First-principles data

compound  functional  singlet energy relative to the triplet [eV]
neutral OV in zinc-blende SiC at a lattice strain of (+1.5, +1.5, −1)%  r²SCAN with broken-symmetry determinants  0.18